Simulation summary

monoclinic Sr2PtTeO6 in C2/m; LDA; V/N: 13.4 Å³/atom
Ta3Nb5Pt2 in Amm2; GGA-PBEsol; V/N: 17.0 Å³/atom
tetragonal Mg2CuSn in P4/mmm; r²SCAN+SOC; V/N: 19.3 Å³/atom
tetragonal Mn3Pt2 in P4/mmm, +2% uniaxial deformation along [100]; GGA-PBEsol (remark: not the ground state; doubtful); V/N: 13.7 Å³/atom
La4S2TeSeH4 in C2/m, +0.75% biaxial strain in the (010) plane; r²SCAN; V/N: 20.0 Å³/atom
Sr3CaPt4Ga2 in C2; GGA-PBEsol; V/N: 22.5 Å³/atom
tetragonal NiGe2 in I4/mcm; WC; V/N: 14.3 Å³/atom
cubic YScPdCu in F-43m; SevenNet-0 (machine-learned potential); V/N: 19.8 Å³/atom